Cs2SeCl4 (space group I4/mmm) / r2SCAN+rVV10 / hole mass (in the ab plane) 20 m_e
Ti3La2Cs2O10 (space group Fmm2) / DFT (r2SCAN) / hole mass (along c) 1.8 m_e / hole mass (along a) 2.0 m_e
KPO2NH (space group R-3) / DFT (r2SCAN) / hole mass (in the ab plane) 40 m_e / hole mass (along c) 19 m_e
NaLi2ScBr6 (space group C2) / r2SCAN+rVV10 / hole mass (along b) 1.7 m_e / hole mass (at 4° from a) 1.7 m_e / hole mass (at 4° from the normal to the ab plane) 11 m_e
TiFr2Te3O12 (space group R-3m) / DFT (r2SCAN) / hole mass (in the ab plane) 4.2 m_e / hole mass (along c) 1.8 m_e
Re2Tl3OBr10 (space group I4/mmm) / r2SCAN+rVV10 / hole mass (in the ab plane) 6.7 m_e / hole mass (along c) 1.2 m_e
Ta2CoRa3O9 (space group P-3m1) / r2SCAN+U / hole mass (in the ab plane) 4.0 m_e / hole mass (along c) 16 m_e
PdY4O7 (space group P-1) / DFT (r2SCAN) / hole mass (along c) 0.91 m_e